DFT results

At the SevenNet-l3i5 (machine-learned potential) level, orthorhombic TiHfSrBaO6 (Pmm2) shows a V/N of 13.8 Å^3/atom.